Calculated properties

ordered Ni<sub>2</sub>Ge<sub>0.5</sub>Si<sub>0.5</sub> (space group Pnma)
functional: DFT-r2SCAN
electronic density of states at the Fermi level N(E<sub>F</sub>): 0.22 per eV per atom

Cr4CoIr3 (space group I4/mmm)
functional: DFT-r2SCAN
electronic density of states at the Fermi level N(E<sub>F</sub>): 1.24 per eV per atom

ZrRh<sub>2</sub>IrB (space group P4/mmm)
functional: DFT-r2SCAN
electronic density of states at the Fermi level N(E<sub>F</sub>): 0.030 per eV per atom

V<sub>2</sub>MoCr (space group F-43m)
functional: DFT-r2SCAN
electronic density of states at the Fermi level N(E<sub>F</sub>): 0.89 per eV per atom